compound	symmetry	system	functional	result
wolframite NiO4W(001) surface	-	7.4 Å film	DFT-PBEsol	mean nearest-neighbour (NN) spacing 1.843 Å; distance between the top and bottom atomic planes of the slab 6.553 Å; minimum interatomic distance 1.764 Å
Na3As-type Na3P(0001) surface	-	17.5 Å film	DFT-PBEsol	mean nearest-neighbour (NN) spacing 2.876 Å; distance between the top and bottom atomic planes of the slab 16.00 Å; minimum interatomic distance 2.844 Å
Cd5S3SeTe(11-20) surface	R3m, rhombohedral	4.2 Å film	DFT-PBEsol	mean nearest-neighbour (NN) spacing 2.498 Å; distance between the top and bottom atomic planes of the slab 3.209 Å; minimum interatomic distance 2.441 Å
tetragonal Si2W(101) surface	-	9.0 Å film	DFT-PBE	mean nearest-neighbour (NN) spacing 2.566 Å; distance between the top and bottom atomic planes of the slab 7.764 Å; minimum interatomic distance 2.547 Å
Mg4S3Te(11-20) surface	P3m1, trigonal	10.4 Å film	DFT-PBEsol	mean nearest-neighbour (NN) spacing 2.443 Å; distance between the top and bottom atomic planes of the slab 9.605 Å; minimum interatomic distance 2.344 Å
Mo2TaW(110) surface	Fm-3m, cubic	4.5 Å film	DFT-PBE	mean nearest-neighbour (NN) spacing 2.603 Å; distance between the top and bottom atomic planes of the slab 2.301 Å; minimum interatomic distance 2.577 Å
AgCu	-	(001)-oriented slab, about 9 Å thick, with Ir for the outermost Ag	DFT-PBEsol	mean nearest-neighbour (NN) spacing 2.543 Å; distance between the outermost atomic planes 6.583 Å; nearest-neighbour distance from a substitution site to the rest of the slab 2.508 Å
AgTi(100) surface	P4/nmm, tetragonal	4.3 Å film	DFT (LDA)	mean nearest-neighbour (NN) spacing 2.646 Å; distance between the top and bottom atomic planes of the slab 2.908 Å; minimum interatomic distance 2.426 Å
ZrNb3	Cmmm	(010) surface, 7.2 Å film	DFT-PBEsol	mean nearest-neighbour (NN) spacing 2.812 Å; distance between the top and bottom atomic planes of the slab 4.996 Å; minimum interatomic distance 2.753 Å
CuI	P4/nmm, tetragonal	2D form, 5 layers	r²SCAN+D3(BJ)	mean nearest-neighbour (NN) spacing 2.639 Å; distance between the outermost atomic planes 28.52 Å; average spacing between neighboring layers 6.279 Å
AlInO3(11-20) surface	R3c, rhombohedral	5.2 Å film	DFT-PBE	mean nearest-neighbour (NN) spacing 1.931 Å; distance between the top and bottom atomic planes of the slab 4.380 Å; minimum interatomic distance 1.847 Å
TiOCl	Pmmn	sheet, 2 layers	r²SCAN+D3(BJ)	mean nearest-neighbour (NN) spacing 2.123 Å; distance between the outermost atomic planes 12.59 Å; average spacing between neighboring layers 7.573 Å
CeCo2Si2(100) surface	I4/mmm, tetragonal	5.8 Å film	DFT-PBEsol	mean nearest-neighbour (NN) spacing 2.365 Å; distance between the top and bottom atomic planes of the slab 4.020 Å; minimum interatomic distance 2.163 Å
cubic AlP(110) surface	-	13.5 Å film	DFT (r2SCAN)	mean nearest-neighbour (NN) spacing 2.348 Å; distance between the top and bottom atomic planes of the slab 11.96 Å; minimum interatomic distance 2.314 Å
Br3Cl3Cr2	R3, rhombohedral	2D form, 1 layer	rev-vdW-DF2	mean nearest-neighbour (NN) spacing 2.406 Å; distance between the outermost atomic planes 2.768 Å; lattice parameter a 6.156 Å
AuCuSn2(10-10) surface	P-3m1, trigonal	7.3 Å film	DFT-PBEsol	mean nearest-neighbour (NN) spacing 2.627 Å; distance between the top and bottom atomic planes of the slab 5.617 Å; minimum interatomic distance 2.608 Å
N2NbV(11-20) surface	P3m1, trigonal	9.3 Å film	DFT-PBE	mean nearest-neighbour (NN) spacing 1.900 Å; distance between the top and bottom atomic planes of the slab 7.927 Å; minimum interatomic distance 1.831 Å
MoTi(010) surface	Cmmm, orthorhombic	18.4 Å film	DFT (LDA)	mean nearest-neighbour (NN) spacing 2.613 Å; distance between the top and bottom atomic planes of the slab 16.07 Å; minimum interatomic distance 2.611 Å
rocksalt ClNa(110) surface	-	16.1 Å film	DFT-PBE	mean nearest-neighbour (NN) spacing 2.785 Å; distance between the top and bottom atomic planes of the slab 14.13 Å; minimum interatomic distance 2.713 Å
As3In5P2(11-20) surface	R3m, rhombohedral	8.6 Å film	DFT-PBE	mean nearest-neighbour (NN) spacing 2.599 Å; distance between the top and bottom atomic planes of the slab 7.178 Å; minimum interatomic distance 2.548 Å
Cu3Sn	-	(0001)-oriented slab, about 9 Å thick, with Rh for the outermost Sn	DFT-PBE	mean nearest-neighbour (NN) spacing 2.603 Å; distance between the outermost atomic planes 6.396 Å; nearest-neighbour distance from a substitution site to the rest of the slab 2.592 Å
Mo2S5Se3W2	Cm, monoclinic	2D form, 2 layers	PBE+D3(BJ)	mean nearest-neighbour (NN) spacing 2.433 Å; distance between the outermost atomic planes 9.705 Å; average spacing between neighboring layers 6.214 Å
WC-type NV(11-20) surface	P-6m2, hexagonal	8.1 Å film	DFT-PBEsol	mean nearest-neighbour (NN) spacing 1.978 Å; distance between the top and bottom atomic planes of the slab 6.579 Å; minimum interatomic distance 1.889 Å
HfSnO4	Cmmm	(100) surface, 13.6 Å film	DFT-PBEsol	mean nearest-neighbour (NN) spacing 2.023 Å; distance between the top and bottom atomic planes of the slab 12.95 Å; minimum interatomic distance 1.958 Å
LiTaZr(10-10) surface	P6_3/mmc, hexagonal	4.1 Å film	DFT-PBE	mean nearest-neighbour (NN) spacing 2.830 Å; distance between the top and bottom atomic planes of the slab 4.116 Å; minimum interatomic distance 2.780 Å
Al2GaAs3	P3m1	(11-20) surface, 6.0 Å film	DFT-PBEsol	mean nearest-neighbour (NN) spacing 2.451 Å; distance between the top and bottom atomic planes of the slab 4.511 Å; minimum interatomic distance 2.434 Å
BiSb3O2S4	-	sheet	DFT (r2SCAN)	mean nearest-neighbour (NN) spacing 2.310 Å; distance between the outermost atomic planes 3.231 Å; lattice parameter a 4.103 Å; lattice parameter b 10.26 Å; mean bond length at the Sb site for 3-fold coordination 2.445 Å; mean bond length at the Bi site for 3-fold coordination 2.204 Å
MgZn4SSe4	R3m	(11-20) surface, 8.0 Å film	DFT-PBEsol	mean nearest-neighbour (NN) spacing 2.372 Å; distance between the top and bottom atomic planes of the slab 6.717 Å; minimum interatomic distance 2.252 Å
O2V(R)	-	(100) slab, 11.3 Å film	DFT (r2SCAN)	mean nearest-neighbour (NN) spacing 1.849 Å; distance between the top and bottom atomic planes of the slab 11.04 Å; minimum interatomic distance 1.739 Å
GeO4Si(110) surface	I4_1md, tetragonal	4.3 Å film	DFT-PBEsol	mean nearest-neighbour (NN) spacing 1.743 Å; distance between the top and bottom atomic planes of the slab 4.014 Å; minimum interatomic distance 1.705 Å
MgGe5O6	-	sheet	DFT-PBEsol	mean nearest-neighbour (NN) spacing 2.012 Å; distance between the outermost atomic planes 2.041 Å; lattice parameter a 5.151 Å; lattice parameter b 15.44 Å; mean bond length at the Ge site for 4-fold coordination 2.077 Å
L10-ordered GaMn(110) surface	-	9.6 Å film	DFT-PBE	mean nearest-neighbour (NN) spacing 2.630 Å; distance between the top and bottom atomic planes of the slab 8.082 Å; minimum interatomic distance 2.606 Å